Computed values

Calculations on KSrSCl in R3m with HSE06 yield a mean electron effective mass of 0.38 m_e.
Calculations on Lu2Mn3NiSi4 in C222 with HSE06 yield a calculated band gap of 0.00 eV.